First-principles data

nitrogen incorporated in place of oxygen in a low-density amorphous InGaZnO4 network (mass density 4.75 g/cm³), at an O site originally bonded to Ga at 1.82 Å, In at 2.07 Å, In at 2.17 Å / HSE06 (relaxed in HSE06) (remark: a learned potential made the glass; not checked against measurements, and a related check on crystals missed; one site in one model) / reaction energy ΔE for V_O (charge 0) + ½N2 → filled site (charge -1) with E_F at the conduction band minimum (negative if favourable) 0.88 eV / reaction energy ΔE for V_O (charge +2) + ½N2 → filled site (charge -1) with E_F at the conduction band minimum (negative if favourable) -1.16 eV
F on O's site in amorphous In-Zn oxide (In:Zn = 1:2), mean over sites / HISS (remark: a learned potential made the glass; not checked against measurements; the sites that gave a value needn't be typical) / reaction energy ΔE for V_O (charge 0) + ½F2 → filled site (charge +1) with E_F at the conduction band minimum (negative if favourable) -4.47 eV
fluorine incorporated in place of oxygen in an amorphous Ga-Zn-O network (Ga-to-Zn ratio of 1 to 5), mean over sites / r²SCAN (remark: a learned potential made the glass; not checked against measurements) / reaction energy ΔE for V_O (charge 0) + ½F2 → filled site (charge +1) with E_F at the conduction band minimum (negative if favourable) -4.35 eV / reaction energy ΔE for V_O (charge +2) + ½F2 → filled site (charge +1) with E_F at the conduction band minimum (negative if favourable) -4.69 eV
fluorine incorporated in place of oxygen in an amorphous In-Ga-O network (In-to-Ga ratio of 1 to 5), at an O site originally bonded to Ga at 1.83 Å, Ga at 1.95 Å, Ga at 1.95 Å / HSE06 (remark: a learned potential made the glass; not checked against measurements; one site in one model) / reaction energy ΔE for V_O (charge 0) + ½F2 → filled site (charge +1) with E_F at the conduction band minimum (negative if favourable) -4.82 eV / reaction energy ΔE for V_O (charge +2) + ½F2 → filled site (charge +1) with E_F at the conduction band minimum (negative if favourable) -4.82 eV
F on O's site in amorphous In-Ga oxide (In:Ga = 3:1), at an O site originally bonded to In at 2.13 Å, In at 2.21 Å, In at 2.31 Å, In at 2.64 Å / HSE06 (relaxed in HSE06) (remark: a learned potential made the glass; not checked against measurements; one site in one model) / reaction energy ΔE for V_O (charge 0) + ½F2 → filled site (charge +1) with E_F at the conduction band minimum (negative if favourable) -5.28 eV / reaction energy ΔE for V_O (charge +2) + ½F2 → filled site (charge +1) with E_F at the conduction band minimum (negative if favourable) -4.15 eV
N on O's site in amorphous In-Zn oxide (In:Zn = 2:1), at an O site originally bonded to In at 2.07 Å, In at 2.15 Å, In at 2.23 Å, In at 2.52 Å / HSE06 (remark: a learned potential made the glass; not checked against measurements, and a related check on crystals missed; one site in one model) / reaction energy ΔE for V_O (charge 0) + ½N2 → filled site (charge -1) with E_F at the conduction band minimum (negative if favourable) 1.51 eV / reaction energy ΔE for V_O (charge +2) + ½N2 → filled site (charge -1) with E_F at the conduction band minimum (negative if favourable) 1.24 eV
nitrogen-on-oxygen substitutional defect in amorphous indium-gallium-zinc oxide (In:Ga:Zn molar ratio of 3:1:1), mean over sites / HSE06 (relaxed in HSE06) (remark: a learned potential made the glass; not checked against measurements, and a related check on crystals missed; the sites that gave a value needn't be typical) / reaction energy ΔE for V_O (charge +2) + ½N2 → filled site (charge -1) with E_F at the conduction band minimum (negative if favourable) 1.26 eV
N on O's site in amorphous In-Ga-Zn oxide (In:Ga:Zn = 3:1:2), at an O site originally bonded to In at 2.07 Å, In at 2.13 Å, In at 2.15 Å / HSE06 (remark: a learned potential made the glass; not checked against measurements, and a related check on crystals missed; one site in one model) / reaction energy ΔE for V_O (charge 0) + ½N2 → filled site (charge -1) with E_F at the conduction band minimum (negative if favourable) 1.53 eV / reaction energy ΔE for V_O (charge +2) + ½N2 → filled site (charge -1) with E_F at the conduction band minimum (negative if favourable) 2.56 eV
nitrogen-on-oxygen substitutional defect in amorphous indium-gallium-zinc oxide (In:Ga:Zn molar ratio of 2:1:2), at an O site originally bonded to Zn at 2.03 Å, Zn at 2.08 Å, In at 2.11 Å, In at 2.25 Å / HISS (remark: a learned potential made the glass; not checked against measurements, and a related check on crystals missed; one site in one model) / reaction energy ΔE for V_O (charge 0) + ½N2 → filled site (charge -1) with E_F at the conduction band minimum (negative if favourable) 0.19 eV / reaction energy ΔE for V_O (charge +2) + ½N2 → filled site (charge -1) with E_F at the conduction band minimum (negative if favourable) 0.56 eV
fluorine-on-oxygen substitutional defect in amorphous indium-gallium-zinc oxide (In:Ga:Zn molar ratio of 2:1:1), at an O site originally bonded to In at 2.10 Å, In at 2.17 Å, In at 2.19 Å, In at 2.38 Å / DD-PBE0 (remark: a learned potential made the glass; not checked against measurements; one site in one model) / reaction energy ΔE for V_O (charge 0) + ½F2 → filled site (charge +1) with E_F at the conduction band minimum (negative if favourable) -3.93 eV / reaction energy ΔE for V_O (charge +2) + ½F2 → filled site (charge +1) with E_F at the conduction band minimum (negative if favourable) -5.40 eV
chlorine-on-oxygen substitutional defect in amorphous indium-gallium-zinc oxide (In:Ga:Zn molar ratio of 1:2:1), mean over sites / HSE06 (relaxed in HSE06) (remark: a learned potential made the glass; not checked against measurements; the sites that gave a value needn't be typical) / reaction energy ΔE for V_O (charge 0) + ½Cl2 → filled site (charge +1) with E_F at the conduction band minimum (negative if favourable) -1.84 eV / reaction energy ΔE for V_O (charge +2) + ½Cl2 → filled site (charge +1) with E_F at the conduction band minimum (negative if favourable) -2.41 eV
chlorine-on-oxygen substitutional defect in amorphous indium-gallium-zinc oxide (In:Ga:Zn molar ratio of 3:2:1), at an O site originally bonded to Ga at 1.88 Å, Zn at 1.98 Å, In at 2.36 Å, In at 2.58 Å / r²SCAN (remark: a learned potential made the glass; not checked against measurements; one site in one model) / reaction energy ΔE for V_O (charge 0) + ½Cl2 → filled site (charge +1) with E_F at the conduction band minimum (negative if favourable) -3.22 eV / reaction energy ΔE for V_O (charge +2) + ½Cl2 → filled site (charge +1) with E_F at the conduction band minimum (negative if favourable) -2.88 eV